crystal & symmetry & case & method & result \\
\hline
tetragonal Hf6 Rh1 Ru1 & I4/mmm & - & GGA-PBEsol & atomic volume 19 A^3/atom \\
orthorhombic Cd1 Mg5 & Amm2 & - & HSE & formation energy per atom 0.0 eV/atom \\
ordered W0.5Mo0.5O3 & - & atomically thin sheet, under an in-plane biaxial strain of -0.8% & GLLB-SC & electron effective mass m* 0.59 m0 \\
tetragonal C2 Hf1 Nb1 & P4/mmm & - & r²SCAN & atomic volume 12 A^3/atom \\